Crystal, Space group, Functional, Remark, Excess enthalpy over a mechanical mixture of R-3 MgTiO3 and R-3 GeTiO3 [meV atom⁻¹]
rhombohedral MgGeTi2O6, "R3, No. 146", SCAN, doubtful: it includes the strain energy of another functional's geometry, 98.58